According to vdW-DF-cx, L12 CrPt₃ has a D(E) averaged from about 0.2 eV below to about 0.2 eV above E_F of 1.214 states/eV per atom, a mean carrier speed at the Fermi energy of 2.949 10⁵ m/s, a spin polarization ratio near the Fermi energy of 57.54 %, a polycrystalline shear modulus in the Voigt-Reuss-Hill approximation of 110.5 GPa, a Hill-averaged Young's modulus of 291.2 GPa and a C11 of 372.5 GPa.
According to rev-vdW-DF2, Bi₄In₄Se₈TeS₃ (#6) has a ΔE_f of -0.43 eV/atom.